Calculated properties

## thallium magnesium zinc selenide (TlMg<sub>12</sub>Zn<sub>3</sub>Se<sub>16</sub>) (space group I-43m, No. 217), (1 1 0) surface
r2SCAN results
E<sub>vac</sub> − E<sub>VBM</sub>: 5.5 eV

## palladium antimonide (Pd<sub>4</sub>Sb) (space group C2/m, No. 12), (0 0 1) surface
r2SCAN results
surface energy per unit area: 1.0 J/m2

## BiPt2Te3 (space group P-3m1)
r2SCAN results
V/N: 26 Å³ per atom

## lithium vanadium molybdenum sulfide (LiVMoS<sub>4</sub>) (space group Pmma, No. 51)
r2SCAN results
net magnetic moment μ: 0.0 μB/atom